Calculated properties

transition-state theory on r2SCAN+rVV10 gives the reaction O-H* + Si2Cl6 → O-Si(SiCl3)Cl2* + HCl (first ligand exchange; SiCl3 = trichlorosilyl) on hydroxylated α-Al2O3(0001), with 15.3 bridging OH per nm² (1.37 nm² cell) (remark: this method missed its lab check on barriers) a log10(rate/s⁻¹) per free site from the gas at 1 Torr, 100 °C of -3.1, a log10(rate/s⁻¹) per free site from the gas at 1 Torr, 200 °C of -2.4, a log10(rate/s⁻¹) per free site from the gas at 1 Torr, 300 °C of -2.0 and a log10(rate/s⁻¹) per free site from the gas at 1 Torr, 400 °C of -1.6.